* bare Al(111) slab, surface Al atom (bonded to 9 Al, and to C of the adsorbate; 0.3 Å above the adsorbate-free surface's top heavy atom) beside intact adsorbed hexafluorobutadiene, coverage 0.91 × 10¹⁴ cm⁻²: r2SCAN ΔSCF on r2SCAN+rVV10 geometries (remark: its lab check passed, but had no case like this; at best metastable, as a reacted form is lower) core-level Al 2p3/2 binding energy (from the Fermi level, calibrated to one measured line) 72.54 eV, core-level Al 2p3/2 binding-energy shift (relative to the substrate's own line) -0.11 eV, initial-state part of the Al 2p3/2 shift (relative to the substrate's own line) -0.18 eV, final-state (screening) part of the Al 2p3/2 shift (relative to the substrate's own line) 0.07 eV
* bare α-Al2O3(0001), surface Al atom (bonded to 3 O, and to F of the adsorbate; 0.4 Å above the adsorbate-free surface's top heavy atom) beside reacted SF4 (split into F3S (on O) and F (on Al)), coverage 0.73 per nm²: r2SCAN ΔSCF on r2SCAN+rVV10 geometries (remark: its lab check passed, but had no case like this; its calibration, in a metal, may not carry over; other products may be lower) core-level Al 2p3/2 binding energy (from the vacuum level of the adsorbate-free surface, calibrated to one measured line) 78.03 eV
* a-Ta2O5 (4.7 OH/nm²), Al atom (in C2H6AlO; bonded to O and C, and to 2 O of the surface) of the adsorbed product of the step O-AlEt2* + H2O → O-AlEt(OH)* + C2H6 (earlier: AlEt3 monomer binds at O-H and loses Et as C2H6), coverage 0.79 × 10¹⁴ cm⁻²: PBEsol ΔSCF on r2SCAN+rVV10 geometries (remark: its lab check passed, but had no case like this; one small patch, and a learned potential made the glass; the surface is metastable, as it has a lower form; its calibration, in a metal, may not carry over; the product may have lower forms) core-level Al 2p3/2 binding energy (from the vacuum level of the adsorbate-free surface, calibrated to one measured line) 77.27 eV
* hydroxylated (0001) surface of wurtzite ZnO with 5.6 bridging OH groups per nm², Al atom (in AlCl2; bonded to 2 Cl, and to 2 O of the surface) of reacted AlCl3 (split into AlCl2 (on O and Zn) and Cl (on Zn)), coverage 0.92 × 10¹⁴ cm⁻²: r2SCAN ΔSCF on r2SCAN+rVV10 geometries (remark: its lab check passed, but had no case like this; the slab has an unscreened polarization field; the slab's own field lowers the top's lines by roughly 0.2 eV against the substrate's; its calibration, in a metal, may not carry over; other products may be lower) core-level Al 2p3/2 binding energy (from the vacuum level of the adsorbate-free surface, calibrated to one measured line) 77.92 eV
* bare (10-10) face of AlN, surface Al atom (bonded to H and 3 N; 0.1 Å above the adsorbate-free surface's top heavy atom; one of 2 alike) beside reacted Si2H6 (split into H4Si2 (on N) and 2 × H (on Al)), coverage 1.08 × 10¹⁴ cm⁻²: r2SCAN ΔSCF on r2SCAN+rVV10 geometries (remark: its lab check passed, but had no case like this; its calibration, in a metal, may not carry over; other products may be lower) core-level Al 2p3/2 binding energy (from the vacuum level of the adsorbate-free surface, calibrated to one measured line) 77.87 eV
* bare Ir(111) slab, Al atom (bonded to 3 N, and to Ir of the surface) of intact adsorbed Al(NMe2)3, coverage 0.98 × 10¹⁴ cm⁻²: RPBE ΔSCF on r2SCAN+rVV10 geometries (remark: its lab check passed, but had no case like this; its calibration, in a metal, may not carry over) core-level Al 2p3/2 binding energy (from the Fermi level, calibrated to one measured line) 72.52 eV
* α-cristobalite SiO2(101) with 4.9 single silanols per nm², Al atom (in C4H10AlO3; bonded to 2 C, and to 2 O of the surface) of the adsorbed product of the step O-AlEt2* + O3 → O-AlEt(CH2CH2-OOOH)* (earlier: AlEt3 monomer binds at O-H and loses Et as C2H6), coverage 0.61 per nm²: PBEsol ΔSCF on r2SCAN+rVV10 geometries (remark: its lab check passed, but had no case like this; its calibration, in a metal, may not carry over; the product may have lower forms) core-level Al 2p3/2 binding energy (from the vacuum level of the adsorbate-free surface, calibrated to one measured line) 78.93 eV
* (2×1)-reconstructed Ge(100) surface with each dimer atom capped by one H, Al atom (in C2H6Al; bonded to 2 C, and to Ge of the surface) of the adsorbed product of the step Ge-H* + AlMe3 → Ge-AlMe2* + CH4, coverage 0.78 × 10¹⁴ cm⁻²: PBEsol ΔSCF on r2SCAN+rVV10 geometries (remark: its lab check passed, but had no case like this; its calibration, in a metal, may not carry over; the product may have lower forms) core-level Al 2p3/2 binding energy (from the vacuum level of the adsorbate-free surface, calibrated to one measured line) 77.94 eV
* hydroxylated anatase TiO2(001) at a terminal OH coverage of 4.7 nm⁻², Al atom (in C2H6Al; bonded to 2 C, and to 2 O of the surface) of the adsorbed product of the step O-H* + AlMe3 → O-AlMe2* + CH4, coverage 0.78 × 10¹⁴ cm⁻²: HSE06 ΔSCF on r2SCAN+rVV10 geometries (remark: its lab check passed, but had no case like this; the real surface's full reconstruction is left out; its calibration, in a metal, may not carry over; the product may have lower forms) core-level Al 2p3/2 binding energy (from the vacuum level of the adsorbate-free surface, calibrated to one measured line) 78.10 eV
* hydroxylated (010) surface of β-Ga2O3 with OH densities of 5.8 nm⁻² (terminal) and 5.8 nm⁻² (bridging), Al atom (in C4H10AlO; bonded to O and C, and to 3 O of the surface) of the adsorbed product of the step O-H* + AlMe2(OiPr) → O-AlMe(OiPr)* + CH4, coverage 0.73 × 10¹⁴ cm⁻²: PBEsol ΔSCF on r2SCAN+rVV10 geometries (remark: its lab check passed, but had no case like this; its calibration, in a metal, may not carry over; the product may have lower forms) core-level Al 2p3/2 binding energy (from the vacuum level of the adsorbate-free surface, calibrated to one measured line) 78.73 eV
* p(2×2) asymmetric-dimer phase of clean Si0.5Ge0.5(100), Al atom (bonded to 2 C and Cl, and to Ge of the surface) of intact adsorbed AlMe2Cl, coverage 0.82 × 10¹⁴ cm⁻²: r2SCAN ΔSCF on r2SCAN+rVV10 geometries (remark: its lab check passed, but had no case like this; one random arrangement of the alloy; its calibration, in a metal, may not carry over; at best metastable, as a reacted form is lower) core-level Al 2p3/2 binding energy (from the vacuum level of the adsorbate-free surface, calibrated to one measured line) 77.96 eV
* pristine NiSi(010) in the Pnma setting with b as the smallest lattice parameter, Al atom (bonded to 2 C, and to Si of the surface) of intact adsorbed AlHMe2, coverage 0.89 × 10¹⁴ cm⁻²: RPBE ΔSCF on r2SCAN+rVV10 geometries (remark: its lab check passed, but had no case like this; the thin slab distorts; the surface is metastable, as it has a lower form; partly dissociated, with a bond stretched by over 18%; its calibration, in a metal, may not carry over; at best metastable, as a reacted form is lower) core-level Al 2p3/2 binding energy (from the Fermi level, calibrated to one measured line) 72.58 eV
* bare (110) face of RuAl, surface Al atom (bonded to 6 Ru and 2 Al, and to Ru of the adsorbate; 0.1 Å below the adsorbate-free surface's top heavy atom; one of 2 alike) beside intact adsorbed RuCp2, coverage 1.00 × 10¹⁴ cm⁻²: PBEsol ΔSCF on r2SCAN+rVV10 geometries (remark: its lab check passed, but had no case like this; partly dissociated, with a bond stretched by over 18%; its calibration, in a metal, may not carry over; at best metastable, as a reacted form is lower) core-level Al 2p3/2 binding energy (from the Fermi level, calibrated to one measured line) 71.79 eV